Formula; Space group; Method; Density of states N(E) averaged over approximately EF ± 0.4 eV [states/eV per atom]
Nb₃W₄; R3, #146; r²SCAN; 0.593